Simulation summary

| Compound | Symmetry | Functional | Result |
|---|---|---|---|
| orthorhombic TiCoGe₂ | Pbam, no. 55 | DFT (r2SCAN) | average QTAIM charge of Ti 1.33 e; average QTAIM charge of Co -0.32 e; average QTAIM charge of Ge -0.50 e |
| monoclinic Y₃Mg₇Ir₄ | C2/m, no. 12 | DFT (r2SCAN) | average QTAIM charge of Y 1.65 e; average QTAIM charge of Mg 1.39 e; average QTAIM charge of Ir -3.67 e |
| tetragonal AcAgHg₂F₈ | I4̄m2, no. 119 | DFT (r2SCAN) | average QTAIM charge of Ag 0.81 e; average QTAIM charge of Hg 1.37 e; average QTAIM charge of Ac 2.49 e; average QTAIM charge of F -0.76 e |
| tetragonal Co₂MnS₄ | P4₁22, no. 91 | DFT (r2SCAN) | average QTAIM charge of Co 0.84 e; average QTAIM charge of Mn 1.32 e; average QTAIM charge of S -0.75 e |